Calculated properties

Formula	Symmetry	System	Method	Remark	Formation energy [eV per atom]
Au5Cu	#155	-	PW91	-	0.00
ordered Na0.75Li0.25Cl	#215	-	DFT (PBE)	-	-1.78
Pb3Zn3STe5	#156	-	PET-OMat-S+D3(BJ) (machine-learned potential)	-	-0.28
NiCu	#221	-	DFT (PBEsol)	-	0.09
Ga4Al3As6Bi	#119	-	r2SCAN meta-GGA	doubtful: it includes the strain energy of another functional's geometry	-0.41
CdPbSeTe	#156	-	DFT (PBE)	doubtful: it includes the strain energy of another functional's geometry	-0.41
Pb2ZrSnO6	#87	-	DFT (PBEsol)	-	-2.05
MoCo2Al	#123	-	PW91	-	-0.16
TiCrCSi	#160	-	LAK	doubtful: it includes the strain energy of another functional's geometry	-0.16
Ba2HgGa2O6	#166	-	PBE+D3	-	-1.75
Ag2InSn	#123	-	DFT (PBEsol)	-	0.03
ordered Ge0.5Sn0.5PbC	#156	-	MACE-MPA-0 (machine-learned potential)	doubtful: it relaxed to a cell whose proportions differ from the given one's by over 8%	0.95
ordered Sn0.625Ge0.375O	#99	P4mm ordered phase, 33% dissimilar pairs	rVV10	-	-1.34
GaSc2N3	#156	-	PET-OMAD-S (machine-learned potential)	-	-1.35
In2GaAsSb2	#31	-	PBEsol+D3(BJ)	doubtful: it includes the strain energy of another functional's geometry	-0.05
NbNiAl2	#119	-	DFT (PBEsol)	-	-0.27
ordered Ru2Al0.5Ga0.5O4	#216	-	DFT (PBEsol)	-	-1.14
TmMn4P2	#136	-	DFT (PBE)	-	-0.71
PbSi2	#156	-	r2SCAN meta-GGA	-	0.26
Fe2CoPdB2	#8	-	SevenNet-0 (machine-learned potential)	-	-0.20
ordered Ge0.375Si0.625	#38	-	PET-OMAD-S (machine-learned potential)	-	0.01
ordered Sn0.25Si1.75GeC	#156	-	DFT (PBEsol)	-	0.27
ordered CsBaCl1.5Br1.5	#115	-	MACE-MPA-0 (machine-learned potential)	-	-2.25
InVC2	#160	-	PW91	doubtful: it includes the strain energy of another functional's geometry	0.60